Simulation summary

crystal & case & functional & minimum Al–O bond length [Å] & d$_{max}$(Al–O) [Å] & surface–adsorbate Al–S bond length [Å] \\
\hline
clean (0001) face of Al$_2$O$_3$ in the alpha phase & surface Al atom (bonded to 3 O, and to S of the adsorbate; 0.3 Å above the adsorbate-free surface's top heavy atom) beside intact adsorbed MeSH, areal coverage of 0.73 per square nanometer & r2SCAN+rVV10 & 1.71 & 1.72 & 2.40 \\